Relaxed structures from a DFT study of Zr substituting for Al at the Σ5 (310)[001] symmetric tilt grain boundary in CsCl-type RhAl

They can include metastable forms and reference structures, such as a clean host or a free molecule. Learned potentials proposed many of the starting structures, and made any amorphous part.

A slab (Al77Rh78Zr), relaxed in r2SCAN with the first 24 atoms held:
156
Lattice="8.9356 0 0 0 9.419 0 0 0 38.47" pbc="T T F"
Al 1.491 3.22 15.878
Al 4.47 3.22 15.878
Al 7.448 3.22 15.878
Rh 0.002 1.298 16.538
Rh 2.98 1.298 16.538
Rh 5.959 1.298 16.538
Al 1.491 6.065 16.52
Al 4.47 6.065 16.52
Al 7.448 6.065 16.52
Rh 0.002 4.334 17.822
Rh 2.98 4.334 17.822
Rh 5.959 4.334 17.822
Al 1.491 8.882 17.813
Al 4.47 8.882 17.813
Al 7.448 8.882 17.813
Rh 0.002 1.294 19.109
Rh 2.98 1.294 19.109
Rh 5.959 1.294 19.109
Al 1.491 6.041 19.126
Al 4.47 6.041 19.126
Al 7.448 6.041 19.126
Al 1.491 3.213 19.758
Al 4.47 3.213 19.758
Al 7.448 3.213 19.758
Al 1.492 3.184 6.507
Al 4.47 3.184 6.507
Al 7.449 3.184 6.507
Rh 0.002 1.374 7.342
Rh 2.981 1.374 7.342
Rh 5.959 1.374 7.342
Al 1.491 8.889 8.114
Al 4.469 8.889 8.114
Al 7.448 8.889 8.114
Rh 0.003 4.236 8.2
Rh 2.981 4.236 8.2
Rh 5.96 4.236 8.2
Al 1.491 2.373 9.122
Al 4.47 2.373 9.122
Al 7.448 2.373 9.122
Rh 0.001 7.109 9.134
Rh 2.979 7.109 9.134
Rh 5.958 7.109 9.134
Al 1.491 5.227 9.982
Al 4.47 5.227 9.982
Al 7.448 5.227 9.982
Rh 0.002 0.483 10.089
Rh 2.98 0.483 10.089
Rh 5.959 0.483 10.089
Al 1.491 7.981 10.946
Al 4.469 7.981 10.946
Al 7.448 7.981 10.946
Rh 0.002 3.31 11.01
Rh 2.981 3.31 11.01
Rh 5.959 3.31 11.01
Al 1.491 1.412 11.94
Al 4.469 1.412 11.94
Al 7.448 1.412 11.94
Rh 0.002 6.096 11.978
Rh 2.98 6.096 11.978
Rh 5.959 6.096 11.978
Al 1.491 4.203 12.873
Al 4.469 4.203 12.873
Al 7.448 4.203 12.873
Rh 0.002 8.922 12.862
Rh 2.98 8.922 12.862
Rh 5.958 8.922 12.862
Rh 0.001 2.344 13.82
Rh 2.98 2.344 13.82
Rh 5.958 2.343 13.82
Al 1.491 7.047 13.834
Al 4.469 7.047 13.834
Al 7.448 7.047 13.834
Al 1.491 0.436 14.751
Al 4.469 0.436 14.751
Al 7.448 0.436 14.751
Rh 0.002 5.09 14.783
Rh 2.98 5.09 14.783
Rh 5.959 5.09 14.783
Rh 0.002 7.951 15.737
Rh 2.981 7.951 15.737
Rh 5.959 7.951 15.736
Rh 0.001 7.935 19.904
Rh 2.979 7.935 19.904
Rh 5.958 7.935 19.904
Al 1.491 0.421 20.875
Al 4.469 0.422 20.875
Al 7.448 0.422 20.875
Rh 0.001 5.08 20.887
Rh 2.98 5.08 20.887
Rh 5.958 5.08 20.886
Rh 0.001 2.322 21.838
Rh 2.98 2.322 21.838
Rh 5.958 2.323 21.839
Al 1.491 7.029 21.796
Al 4.469 7.03 21.796
Al 7.448 7.029 21.796
Al 1.491 4.176 22.77
Al 4.468 4.176 22.771
Al 7.449 4.176 22.771
Rh 0.002 8.909 22.783
Rh 2.98 8.909 22.783
Rh 5.959 8.911 22.783
Al 1.491 1.39 23.692
Al 4.468 1.389 23.692
Al 7.449 1.389 23.692
Rh 0.003 6.088 23.701
Rh 2.979 6.088 23.701
Rh 5.959 6.087 23.697
Rh 0.002 3.264 24.659
Rh 2.98 3.264 24.659
Rh 5.959 3.263 24.659
Al 1.491 7.98 24.657
Al 4.468 7.978 24.654
Al 7.449 7.978 24.654
Rh 0.002 0.458 25.599
Rh 2.979 0.458 25.599
Rh 5.959 0.457 25.599
Al 1.491 5.159 25.598
Al 4.472 5.159 25.594
Al 7.446 5.159 25.594
Rh 5.958 7.047 26.522
Rh 0.003 7.056 26.536
Rh 2.978 7.056 26.536
Al 1.491 2.327 26.573
Al 4.472 2.331 26.565
Al 7.446 2.331 26.564
Rh 2.984 4.211 27.441
Rh 5.959 4.199 27.447
Rh 8.933 4.211 27.441
Al 1.491 8.979 27.519
Al 4.462 8.965 27.491
Al 7.455 8.965 27.491
Al 1.49 6.12 28.431
Al 4.466 6.093 28.412
Al 7.451 6.093 28.412
Rh 5.96 1.44 28.501
Rh 3 1.453 28.497
Rh 8.919 1.453 28.497
Rh 0.003 8.03 29.336
Rh 2.979 8.03 29.336
Rh 5.959 8.002 29.274
Al 1.491 3.377 29.4
Al 4.453 3.305 29.488
Al 7.464 3.305 29.488
Rh 0 5.221 30.205
Rh 2.981 5.221 30.205
Rh 5.958 5.171 30.176
Al 4.517 0.414 30.365
Al 7.401 0.414 30.365
Zr 1.491 0.532 30.656
Al 4.519 6.902 31.203
Al 7.399 6.902 31.203
Al 1.49 6.933 31.293
Rh 5.959 8.739 32.015
Rh 3.093 8.688 32.109
Rh 8.824 8.689 32.109

A slab (Al77Rh78Zr), relaxed in r2SCAN with the first 24 atoms held:
156
Lattice="8.9356 0 0 0 9.419 0 0 0 38.47" pbc="T T F"
Al 1.491 3.22 15.878
Al 4.47 3.22 15.878
Al 7.448 3.22 15.878
Rh 0.002 1.298 16.538
Rh 2.98 1.298 16.538
Rh 5.959 1.298 16.538
Al 1.491 6.065 16.52
Al 4.47 6.065 16.52
Al 7.448 6.065 16.52
Rh 0.002 4.334 17.822
Rh 2.98 4.334 17.822
Rh 5.959 4.334 17.822
Al 1.491 8.882 17.813
Al 4.47 8.882 17.813
Al 7.448 8.882 17.813
Rh 0.002 1.294 19.109
Rh 2.98 1.294 19.109
Rh 5.959 1.294 19.109
Al 1.491 6.041 19.126
Al 4.47 6.041 19.126
Al 7.448 6.041 19.126
Al 1.491 3.213 19.758
Al 4.47 3.213 19.758
Al 7.448 3.213 19.758
Al 1.492 3.184 6.508
Al 4.47 3.184 6.508
Al 7.449 3.184 6.508
Rh 0.002 1.374 7.343
Rh 2.981 1.374 7.343
Rh 5.959 1.374 7.343
Al 1.491 8.889 8.115
Al 4.469 8.889 8.115
Al 7.448 8.889 8.115
Rh 0.003 4.237 8.201
Rh 2.981 4.237 8.201
Rh 5.96 4.237 8.201
Al 1.491 2.373 9.123
Al 4.47 2.373 9.123
Al 7.448 2.373 9.123
Rh 0.001 7.11 9.135
Rh 2.979 7.11 9.135
Rh 5.958 7.11 9.136
Al 1.491 5.227 9.983
Al 4.47 5.227 9.983
Al 7.448 5.227 9.983
Rh 0.002 0.483 10.09
Rh 2.98 0.483 10.09
Rh 5.958 0.483 10.09
Al 1.491 7.982 10.947
Al 4.469 7.981 10.947
Al 7.448 7.982 10.947
Rh 0.002 3.311 11.011
Rh 2.981 3.311 11.011
Rh 5.959 3.311 11.011
Al 1.491 1.413 11.941
Al 4.469 1.413 11.941
Al 7.448 1.413 11.941
Rh 0.002 6.096 11.978
Rh 2.98 6.096 11.978
Rh 5.959 6.096 11.978
Al 1.491 4.203 12.873
Al 4.47 4.204 12.873
Al 7.448 4.204 12.873
Rh 0.002 8.922 12.863
Rh 2.98 8.922 12.863
Rh 5.958 8.922 12.863
Rh 0.001 2.344 13.82
Rh 2.98 2.344 13.82
Rh 5.958 2.344 13.82
Al 1.491 7.048 13.834
Al 4.469 7.048 13.834
Al 7.448 7.048 13.834
Al 1.491 0.436 14.751
Al 4.469 0.436 14.751
Al 7.448 0.436 14.751
Rh 0.002 5.09 14.783
Rh 2.98 5.09 14.783
Rh 5.959 5.09 14.783
Rh 0.002 7.951 15.736
Rh 2.981 7.951 15.736
Rh 5.959 7.951 15.736
Rh 0.001 7.935 19.904
Rh 2.98 7.935 19.904
Rh 5.958 7.935 19.905
Al 1.491 0.421 20.875
Al 4.469 0.422 20.875
Al 7.448 0.422 20.875
Rh 0.002 5.081 20.887
Rh 2.98 5.081 20.887
Rh 5.959 5.08 20.887
Rh 0.002 2.324 21.835
Rh 2.979 2.324 21.835
Rh 5.958 2.324 21.839
Al 1.491 7.03 21.797
Al 4.469 7.03 21.796
Al 7.448 7.03 21.796
Al 1.491 4.177 22.771
Al 4.47 4.177 22.771
Al 7.448 4.177 22.771
Rh 0.002 8.911 22.783
Rh 2.98 8.911 22.783
Rh 5.959 8.911 22.784
Al 1.491 1.391 23.689
Al 4.467 1.392 23.691
Al 7.45 1.392 23.691
Rh 0.003 6.088 23.703
Rh 2.98 6.088 23.703
Rh 5.959 6.088 23.699
Rh 0.003 3.264 24.658
Rh 2.98 3.263 24.658
Rh 5.959 3.266 24.662
Al 1.491 7.979 24.656
Al 4.466 7.979 24.651
Al 7.452 7.979 24.651
Rh 0.004 0.459 25.6
Rh 2.978 0.459 25.6
Rh 5.959 0.463 25.593
Al 1.491 5.156 25.601
Al 4.468 5.155 25.599
Al 7.45 5.155 25.599
Rh 0.004 7.054 26.536
Rh 2.979 7.053 26.536
Rh 5.959 7.054 26.516
Al 1.491 2.332 26.572
Al 4.463 2.338 26.567
Al 7.456 2.338 26.567
Rh 0.005 4.208 27.451
Rh 2.977 4.208 27.451
Rh 5.959 4.209 27.454
Al 1.491 8.967 27.506
Al 4.468 8.969 27.476
Al 7.451 8.969 27.476
Al 1.491 6.111 28.44
Al 4.478 6.11 28.412
Al 7.44 6.11 28.412
Rh 0.002 1.449 28.511
Rh 2.982 1.449 28.511
Rh 5.96 1.449 28.48
Rh 0.004 8.025 29.325
Rh 2.979 8.025 29.325
Rh 5.959 8.017 29.276
Al 1.491 3.34 29.478
Al 4.482 3.321 29.48
Al 7.436 3.32 29.481
Rh 3.017 5.211 30.194
Rh 5.959 5.221 30.2
Rh 8.9 5.211 30.194
Al 4.507 0.43 30.3
Al 7.411 0.43 30.3
Al 1.492 0.452 30.375
Al 4.508 6.964 31.268
Al 7.41 6.964 31.268
Zr 1.492 6.957 31.485
Rh 5.959 8.813 31.997
Rh 3.056 8.885 32.036
Rh 8.863 8.885 32.035

A slab (Al77Rh78Zr), relaxed in r2SCAN with the first 24 atoms held:
156
Lattice="8.9356 0 0 0 9.419 0 0 0 38.47" pbc="T T F"
Al 1.491 3.22 15.878
Al 4.47 3.22 15.878
Al 7.448 3.22 15.878
Rh 0.002 1.298 16.538
Rh 2.98 1.298 16.538
Rh 5.959 1.298 16.538
Al 1.491 6.065 16.52
Al 4.47 6.065 16.52
Al 7.448 6.065 16.52
Rh 0.002 4.334 17.822
Rh 2.98 4.334 17.822
Rh 5.959 4.334 17.822
Al 1.491 8.882 17.813
Al 4.47 8.882 17.813
Al 7.448 8.882 17.813
Rh 0.002 1.294 19.109
Rh 2.98 1.294 19.109
Rh 5.959 1.294 19.109
Al 1.491 6.041 19.126
Al 4.47 6.041 19.126
Al 7.448 6.041 19.126
Al 1.491 3.213 19.758
Al 4.47 3.213 19.758
Al 7.448 3.213 19.758
Al 1.492 3.238 6.332
Al 4.52 3.2 6.446
Al 7.399 3.201 6.446
Rh 3.021 1.359 7.2
Rh 8.897 1.36 7.2
Rh 5.959 1.369 7.31
Al 1.491 8.875 8.048
Rh 3.014 4.331 8.084
Rh 8.906 4.331 8.083
Al 4.482 8.875 8.078
Al 7.435 8.875 8.078
Rh 5.96 4.25 8.177
Zr 1.491 2.396 9.019
Al 4.493 2.383 9.081
Al 7.425 2.383 9.081
Rh 0 7.115 9.116
Rh 2.981 7.114 9.116
Rh 5.958 7.099 9.111
Al 4.47 5.229 9.972
Al 7.449 5.229 9.972
Al 1.491 5.254 9.966
Rh 3.015 0.45 10.072
Rh 8.902 0.45 10.073
Rh 5.958 0.479 10.07
Al 1.491 7.981 10.936
Al 4.486 7.963 10.939
Al 7.431 7.963 10.939
Rh 3.011 3.338 11.03
Rh 5.959 3.316 10.999
Rh 8.907 3.338 11.03
Al 1.491 1.409 11.938
Al 4.476 1.414 11.931
Al 7.441 1.414 11.93
Rh 0 6.101 11.973
Rh 2.982 6.101 11.974
Rh 5.959 6.093 11.976
Al 1.491 4.208 12.877
Al 4.482 4.21 12.888
Al 7.435 4.21 12.888
Rh -0.001 8.924 12.854
Rh 2.982 8.924 12.853
Rh 5.958 8.925 12.855
Rh 0 2.343 13.819
Rh 2.981 2.343 13.819
Rh 5.959 2.341 13.818
Al 1.491 7.051 13.831
Al 4.47 7.051 13.832
Al 7.447 7.051 13.832
Al 1.491 0.436 14.748
Al 4.469 0.436 14.749
Al 7.448 0.436 14.749
Rh 0.002 5.092 14.782
Rh 2.98 5.093 14.782
Rh 5.959 5.092 14.789
Rh 0.002 7.951 15.735
Rh 2.98 7.951 15.735
Rh 5.959 7.952 15.734
Rh 0.001 7.935 19.903
Rh 2.979 7.935 19.903
Rh 5.958 7.935 19.904
Al 1.491 0.422 20.874
Al 4.469 0.422 20.874
Al 7.448 0.422 20.874
Rh 0.001 5.08 20.887
Rh 2.98 5.08 20.886
Rh 5.958 5.08 20.887
Rh 0.001 2.324 21.838
Rh 2.979 2.324 21.838
Rh 5.958 2.324 21.838
Al 1.49 7.029 21.795
Al 4.469 7.029 21.795
Al 7.447 7.029 21.795
Al 1.49 4.177 22.772
Al 4.469 4.177 22.772
Al 7.447 4.177 22.772
Rh 0.001 8.911 22.781
Rh 2.98 8.911 22.781
Rh 5.958 8.911 22.782
Al 1.49 1.393 23.691
Al 4.469 1.393 23.691
Al 7.447 1.393 23.691
Rh 0.001 6.088 23.698
Rh 2.98 6.088 23.698
Rh 5.958 6.088 23.699
Al 1.49 7.98 24.65
Al 4.469 7.98 24.65
Al 7.447 7.98 24.65
Rh 0.001 3.265 24.662
Rh 2.98 3.265 24.662
Rh 5.958 3.265 24.662
Rh 0.001 0.463 25.596
Rh 2.979 0.463 25.596
Rh 5.958 0.463 25.596
Al 1.49 5.156 25.598
Al 4.468 5.156 25.598
Al 7.447 5.156 25.598
Rh 0 7.053 26.519
Rh 2.979 7.053 26.519
Rh 5.957 7.053 26.519
Al 1.49 2.334 26.577
Al 4.468 2.334 26.576
Al 7.447 2.334 26.576
Rh 0.001 4.208 27.452
Rh 2.979 4.208 27.452
Rh 5.958 4.208 27.452
Al 1.49 8.973 27.481
Al 4.468 8.973 27.481
Al 7.447 8.973 27.481
Al 1.489 6.108 28.411
Al 4.468 6.108 28.411
Al 7.446 6.108 28.411
Rh 0.001 1.453 28.513
Rh 2.979 1.453 28.513
Rh 5.958 1.453 28.513
Rh 0 8.023 29.275
Rh 2.979 8.023 29.275
Rh 5.957 8.023 29.275
Al 1.489 3.333 29.484
Al 4.468 3.333 29.484
Al 7.447 3.333 29.484
Rh 0 5.226 30.193
Rh 2.978 5.226 30.193
Rh 5.957 5.226 30.193
Al 1.49 0.416 30.344
Al 4.468 0.416 30.344
Al 7.447 0.416 30.344
Al 1.489 6.966 31.218
Al 4.468 6.966 31.218
Al 7.446 6.966 31.218
Rh 0 8.771 31.982
Rh 2.979 8.771 31.982
Rh 5.957 8.771 31.982
